Calculated properties

At the ωB97M-V/SMD//B3LYP-D4 level, the aqueous cleavage of the Si-N bond of Si(NHSiH3)(OH)2-NHSiH3 (a cluster model of silicon nitride) by water (helped by NH3) (3 further explicit waters, etchant at 1 mol/L, associative path) (remark: this method missed its lab check) shows an electronic energy of the product complex relative to the separated reactants of -73.6 kJ/mol.
At the ωB97M-V/SMD//B3LYP-D4 level, the aqueous AlCl2(H2O)-PH2 + HBr reaction (Al–P cleavage, AlP cluster model) (pathway with the new ligand coordinating to the metal first, 3 additional explicit waters, preformed etchant complex at 1 mol/L) (remark: this method missed its lab check; includes the metal's uptake of water; the metal may hold too few waters) shows an electronic energy of the product complex relative to the separated reactants of -118.0 kJ/mol.
At the ωB97M-V/SMD//B3LYP-D4 level, the aqueous cleavage of the Ge-Ge bond of GeH(GeH3)(OH)-GeH3 (a cluster model of germanium) by HF with H3O⁺ (3 further explicit waters, etchant at 1 mol/L, its parts already together, associative path) (remark: this method missed its lab check) shows an electronic energy of the product complex relative to the separated reactants of -68.8 kJ/mol.
At the ωB97M-V/SMD//B3LYP-D4 level, the aqueous cleavage of the Ge-Ge bond of Ge(GeH3)(OH)2-GeH3 (a cluster model of germanium) by F⁻ (4 further explicit waters, etchant at 1 mol/L, associative path) (remark: this method missed its lab check) shows an electronic energy of the product complex relative to the separated reactants of -21.0 kJ/mol.